formula; symmetry; system; functional; remark; ΔE_sub [eV]
AlInZr2; P4/mmm, No. 123; Al-site Cd (Cd_Al), 1 in 8; PBEsol; -; 0.8
Ge11Sn; P1, No. 1; Ge-site As (As_Ge) (site 9 of 11), 1 in 33; PET-MAD-S 1.6 (machine-learned potential); -; 0.4
Zr7Te; Fm-3m; P substituting for Te, 1 in 4; PBEsol; -; 0.1
CdHgZnS3; Pmm2; Au substituting for Zn (site 2 of 2), 1 in 4; PBEsol; -; 2.4
1T-titanium(IV) sulfide; -; Ti-site Ru (Ru_Ti), 1 in 9; LDA; doubtful: it includes the strain energy of another functional's geometry; 3.4
titanite-type CaGe2O5; C2/c, No. 15; Ge-site Nb (Nb_Ge) (6-fold site), 1 in 8; HSE06; -; -2.7
AlBiF6; R-3, No. 148; Bi-site Sn (Sn_Bi), 1 in 4; PBEsol; -; 1.0
Hg3Se2Te; Pmm2, No. 25; Te-site Sb (Sb_Te), 1 in 4; vdW-DF3-opt2; doubtful: it includes the strain energy of another functional's geometry; 0.8
chalcopyrite copper indium sulfide; -; In-site Ru (Ru_In), 1 in 8; PET-OMat-S (machine-learned potential); -; 2.1
Pt3SSe3Te2; Cm; Bi substituting for Te (site 2 of 2), 1 in 12; r²SCAN; doubtful: it includes the strain energy of another functional's geometry; 0.1
Br3RbTl; R-3, No. 148; Tl-site Sn (Sn_Tl) (site 1 of 2), 1 in 6; HSE06; doubtful: it includes the strain energy of another functional's geometry; -0.4
InGaSTe; P-6m2; I substituting for Te, 1 in 8; HSE06+D3(BJ); doubtful: it includes the strain energy of another functional's geometry; 0.2
Bi5La6Sb; C2/m, No. 12; Bi-site Sn (Sn_Bi) (site 1 of 3), 1 in 15; HSE06; -; 1.3
Nb2S4Se2W; -; Se-site P (P_Se) in a sheet, 1 in 8; HSE06; doubtful: it includes the strain energy of another functional's geometry; 1.4
In7Pd3; Im-3m, No. 229; Pd-site Au (Au_Pd), 1 in 12; PET-OMat-S (machine-learned potential); -; 0.5
CdPb4Se2Te3; Cm, No. 8; Se-site I (I_Se) (next to 3 Cd and 3 Pb), 1 in 6; PBEsol; -; 0.2
C6Hf3NbTa2; P3m1, No. 156; Hf-site Zr (Zr_Hf) (site 2 of 3), 1 in 9; r²SCAN; -; 0.2
D022 titanium trialuminide; -; Al-site As (As_Al) (site 1 of 2), 1 in 27; mBEEF; doubtful: it includes the strain energy of another functional's geometry; -0.4
beta-tungsten diphosphide; -; W-site Rh (Rh_W), 1 in 12; mBEEF; doubtful: it includes the strain energy of another functional's geometry; 0.6
indium vanadate-V; -; In-site Bi (Bi_In), 1 in 4; TM; doubtful: it includes the strain energy of another functional's geometry; 0.9
BCaNRu; P4/nmm, No. 129; N-site O (O_N), 1 in 8; MACE-MPA-0 (machine-learned potential); -; -3.5
Ca3Zn4; C2/m, No. 12; Zn-site Li (Li_Zn) (8-fold site), 1 in 20; r2SCAN+SOC; doubtful: it includes the strain energy of another functional's geometry; 0.6
AsCdSbSr2; Cmc21, No. 36; Sb-site Si (Si_Sb), 1 in 6; LDA; doubtful: it includes the strain energy of another functional's geometry; 1.8
magnesium orthosilicate; Cmc21, No. 36; Si-site Ru (Ru_Si), 1 in 6; r²SCAN; -; 5.3